## anti-NiAs-type niobium nitride, +0.8% strain applied along the [0001] axis
PBEsol results
in-plane ρλ product: 25.11 10⁻¹⁶ Ω m²
ρλ along the c-axis: 17.25 10⁻¹⁶ Ω m²
energy relative to the unstrained structure: 1.191 meV per atom
σ (uniaxial, tension positive): 4.566 GPa

## B2 RuAl [Pm-3m], -4.5% uniaxial strain along [111]
vdW-DF-cx results
in-plane ρλ product: 5.564 10⁻¹⁶ Ω m²
ρλ along the c-axis: 5.518 10⁻¹⁶ Ω m²
energy relative to the unstrained structure: 33.74 meV per atom
σ (uniaxial, tension positive): -19.15 GPa

## GaCuZr [P-6m2, No. 187]
PBEsol results
in-plane ρλ product: 25.58 10⁻¹⁶ Ω m²
ρλ along the c-axis: 45.53 10⁻¹⁶ Ω m²
Poisson's ratio (Hill): 0.248
longitudinal sound speed in the polycrystalline material: 5.623 km/s
vt (polycrystal): 3.256 km/s
elastic-constant Debye temperature TD: 425.7 K

## InBSb2 [P-4m2], +1.6% uniaxial strain along [001]
PBEsol results
in-plane ρλ product: 77.14 10⁻¹⁶ Ω m²
ρλ along the c-axis: 91.11 10⁻¹⁶ Ω m²
energy relative to the unstrained structure: 1.563 meV per atom
σ (uniaxial, tension positive): 1.176 GPa

## Ru₂Mo [I4/mmm, No. 139]
r2SCAN results
in-plane ρλ product: 4.190 10⁻¹⁶ Ω m²
ρλ along the c-axis: 5.262 10⁻¹⁶ Ω m²

## HfTaC₂ [R3m, No. 160]
r2SCAN results
in-plane ρλ product: 10.11 10⁻¹⁶ Ω m²
ρλ along the c-axis: 26.02 10⁻¹⁶ Ω m²

## SnNiCu₂ [P4/mmm, No. 123]
r2SCAN results
in-plane ρλ product: 7.366 10⁻¹⁶ Ω m²
ρλ along the c-axis: 8.642 10⁻¹⁶ Ω m²

## GaAgV₂ [P4/mmm, No. 123]
r2SCAN results
in-plane ρλ product: 7.355 10⁻¹⁶ Ω m²
ρλ along the c-axis: 14.42 10⁻¹⁶ Ω m²

## GaPt₂Al [I4/mmm, No. 139]
r2SCAN results
in-plane ρλ product: 7.922 10⁻¹⁶ Ω m²
ρλ along the c-axis: 7.930 10⁻¹⁶ Ω m²

## InPdCuLa [R3m, No. 160], cell parameters taken from LaPtPdIn
PBEsol results
in-plane ρλ product: 9.795 10⁻¹⁶ Ω m²
ρλ along the c-axis: 20.90 10⁻¹⁶ Ω m²

## CuIr₂Ta [P4/mmm, No. 123]
r2SCAN results
in-plane ρλ product: 25.48 10⁻¹⁶ Ω m²
ρλ along the c-axis: 29.05 10⁻¹⁶ Ω m²

## palladium (Pd) [Fm-3m, No. 225], uniaxial strain ∥ [111]: +1.6%, transverse dimensions constant
BLYP results
in-plane ρλ product: 4.688 10⁻¹⁶ Ω m²
ρλ along the c-axis: 5.428 10⁻¹⁶ Ω m²
energy relative to the unstrained structure: 2.394 meV per atom
σ (uniaxial, tension positive): 2.748 GPa

## InCu₂Ba [R-3m, No. 166]
PBEsol results
in-plane ρλ product: 11.30 10⁻¹⁶ Ω m²
Poisson's ratio (Hill): 0.321
longitudinal sound speed in the polycrystalline material: 3.430 km/s
vt (polycrystal): 1.761 km/s
elastic-constant Debye temperature TD: 202.9 K

## Ti2GaSb3 [P-4m2]
PBEsol results
in-plane ρλ product: 14.71 10⁻¹⁶ Ω m²
ρλ along the c-axis: 82.60 10⁻¹⁶ Ω m²
Poisson's ratio (Hill): 0.202
longitudinal sound speed in the polycrystalline material: 5.220 km/s
vt (polycrystal): 3.192 km/s
elastic-constant Debye temperature TD: 388.4 K

## Al₃MoHf₂ [R-3m, No. 166]
PBEsol results
in-plane ρλ product: 18.33 10⁻¹⁶ Ω m²
ρλ along the c-axis: 10.14 10⁻¹⁶ Ω m²
Poisson's ratio (Hill): 0.241
longitudinal sound speed in the polycrystalline material: 5.552 km/s
vt (polycrystal): 3.244 km/s
elastic-constant Debye temperature TD: 415.0 K

## MgLaPd2Ge [I-4m2]
PBEsol results
in-plane ρλ product: 10.37 10⁻¹⁶ Ω m²
ρλ along the c-axis: 27.01 10⁻¹⁶ Ω m²
Poisson's ratio (Hill): 0.440
longitudinal sound speed in the polycrystalline material: 3.883 km/s
vt (polycrystal): 1.268 km/s
elastic-constant Debye temperature TD: 158.5 K

## Cu₂LaP₂ [I4/mmm, No. 139]
PBEsol results
in-plane ρλ product: 23.47 10⁻¹⁶ Ω m²
ρλ along the c-axis: 10.25 10⁻¹⁶ Ω m²
Poisson's ratio (Hill): 0.297
longitudinal sound speed in the polycrystalline material: 5.198 km/s
vt (polycrystal): 2.794 km/s
elastic-constant Debye temperature TD: 366.0 K

## AuTa [P4/mmm, No. 123]
LDA results
in-plane ρλ product: 6.035 10⁻¹⁶ Ω m²
ρλ along the c-axis: 14.42 10⁻¹⁶ Ω m²

## RhPd [P-3m1]
PBEsol results
in-plane ρλ product: 4.870 10⁻¹⁶ Ω m²
ρλ along the c-axis: 5.726 10⁻¹⁶ Ω m²

## NiRu₃ [P-6m2, No. 187]
r2SCAN+rVV10 results
in-plane ρλ product: 5.326 10⁻¹⁶ Ω m²
ρλ along the c-axis: 7.982 10⁻¹⁶ Ω m²

## InIr₂Sr₂Si [P4mm, No. 99]
PBEsol results
in-plane ρλ product: 22.58 10⁻¹⁶ Ω m²
ρλ along the c-axis: 21.33 10⁻¹⁶ Ω m²
Poisson's ratio (Hill): 0.217
longitudinal sound speed in the polycrystalline material: 3.553 km/s
vt (polycrystal): 2.136 km/s
elastic-constant Debye temperature TD: 245.1 K

## bcc vanadium, uniaxial strain ∥ [111]: +1.5%, transverse dimensions constant
TASK results
in-plane ρλ product: 3.629 10⁻¹⁶ Ω m²
ρλ along the c-axis: 3.503 10⁻¹⁶ Ω m²

## Zn₂AuLaGe [I4mm, No. 107]
PBEsol results
in-plane ρλ product: 14.65 10⁻¹⁶ Ω m²
ρλ along the c-axis: 17.09 10⁻¹⁶ Ω m²
Poisson's ratio (Hill): 0.320
longitudinal sound speed in the polycrystalline material: 3.964 km/s
vt (polycrystal): 2.038 km/s
elastic-constant Debye temperature TD: 251.9 K

## AuNiTi₂ [P4mm, No. 99]
r2SCAN results
in-plane ρλ product: 10.79 10⁻¹⁶ Ω m²
ρλ along the c-axis: 21.05 10⁻¹⁶ Ω m²